Calculated properties

crystal	space group	theory	result
Ni₄In	No. 87	DFT-r2SCAN	imaginary dielectric function ε2 (interband only) at 3 eV 8.3; imaginary dielectric function ε2 (interband only) at 5 eV 9.2
PdPt₂Ag	No. 166	DFT-r2SCAN	imaginary dielectric function ε2 (interband only) at 0.5 eV 106; imaginary dielectric function ε2 (interband only) at 0.75 eV 74; imaginary dielectric function ε2 (interband only) at 1 eV 38; imaginary dielectric function ε2 (interband only) at 1.25 eV 29; imaginary dielectric function ε2 (interband only) at 1.5 eV 23; imaginary dielectric function ε2 (interband only) at 2 eV 17